Simulation summary

- GePb9 (space group R3m, #160): DFT (r2SCAN) (remark: without LO-TO splitting) top zone-centre optical mode 159 cm^-1